DFT results

formula	symmetry	system	theory	remark	work function [eV]
FeMn$_{3}$	-	(0001)-oriented film, ~12 Å slab cut parallel to {0001} of the hexagonal parent structure, with Co occupying the outermost Fe sites	DFT (PBEsol)	-	5.02
ordered GaAs$_{0.5}$Sb$_{0.5}$	P2$_{1}$	(001) surface plane, 10.9 Å thick film	HISS+SOC	-	3.97
Ni$_{2}$PdFe$_{2}$Mn	-	(110)-oriented film, thickness: approx. 7 Å	mBEEF	-	4.51
Cu$_{7}$Co	P2$_{1}$/m	(010) surface plane, 6.2 Å thick film	HSE06 hybrid DFT	doubtful	4.27
Al$_{3}$AgNi	R3m	(11-20) surface plane, 4.2 Å thick film	DFT (PBEsol)	-	4.44
Ru$_{2}$CaGeAs	I4mm	(100) surface plane, 8.4 Å thick film	r2SCAN meta-GGA	-	4.20
AuAgIn4	P4/mmm	(101) surface, 7.6 Å film	DFT-LDA	-	4.18
Sc2Co2Si	Immm	(100) surface, 5.6 Å film	TM	-	3.74
NiPd$_{5}$	P4/mmm	(101) surface plane, 5.3 Å thick film	r2SCAN meta-GGA	-	4.89
Zr$_{4}$GeC$_{2}$As	P-6m2	(11-20) surface plane, 5.0 Å thick film	DFT-LDA	-	3.83
Zn$_{7}$Cu$_{2}$La$_{3}$	C2/m	(100) surface plane, 8.8 Å thick film	DFT (PBEsol)	-	3.24
Al$_{2}$Co$_{3}$Mo	P4/mmm	(101) surface plane, 7.9 Å thick film	r2SCAN meta-GGA	-	4.14
LaRhAsF	P4/nmm	(101) surface, 10.9 Å film	DFT (PBEsol)	-	3.76
YbCdSn	P-62m	(10-10) surface, 19.4 Å film	DFT (PBEsol)	-	3.43
ordered Mg$_{1.5}$Zn$_{0.5}$Au	P4/mmm	(110) surface plane, 11.7 Å thick film	HSE06 hybrid DFT	-	4.05
IrPdTe$_{3}$	Cmc2$_{1}$	(110) surface plane, 8.0 Å thick film	r2SCAN meta-GGA	-	4.93
TiNbSb	P4/nmm	(100) surface, 8.8 Å film	r2SCAN+SOC	-	3.76
AlZn$_{3}$Y$_{4}$	R-3m	(10-10) surface plane, 4.3 Å thick film	DFT-LDA	-	2.67
GaNi$_{2}$Ca$_{2}$C	Immm	(100) surface plane, 4.0 Å thick film	r2SCAN meta-GGA	-	3.41
Zr$_{2}$HfSTe$_{5}$	Cm	2D sheet, layer count 1	optB88-vdW	doubtful	5.04
RuNb$_{2}$Ta$_{2}$	I4/mmm	(001) surface plane, 16.3 Å thick film	r2SCAN meta-GGA	-	4.07
Sc$_{3}$As$_{2}$Se	Immm	(010) surface plane, 10.8 Å thick film	DFT (PBEsol)	-	3.65
Ti2Nb3N5	C2/m	(010) surface, 6.5 Å film	HSEsol	-	2.59
TaAgS2	P63/mmc	(10-10) surface, 14.2 Å film	DFT (PBEsol)	-	4.47
PdSc$_{6}$Si$_{2}$	P-62m	(10-10) surface plane, 6.3 Å thick film	r2SCAN meta-GGA	-	2.96
AlFrGe	P4/nmm	(100) surface plane, 10.8 Å thick film	DFT (PBEsol)	-	2.71
Al$_{2}$NiLu	Cmcm	(001) surface plane, 10.2 Å thick film	HSE06 hybrid DFT	doubtful: the k-mesh, or the interpolation on it, may be too coarse	4.03
ZnPt$_{4}$Co	P4/mmm	(110) surface plane, 7.7 Å thick film	TASK	-	4.89
Y$_{2}$CaTe$_{3}$	P-3m1	(11-20) surface plane, 10.9 Å thick film	vdW-DF2	-	3.36
AlRuLa$_{2}$O$_{6}$	R-3	(11-20) surface plane, 11.1 Å thick film	DFT (PBEsol)	-	4.28
Sn$_{6}$Cu$_{5}$Au	P-31m	(11-20) surface plane, 7.2 Å thick film	HSE06 hybrid DFT	-	4.26
MnS$_{5}$F	P1	2D sheet, layer count 1	DFT-LDA	doubtful	5.49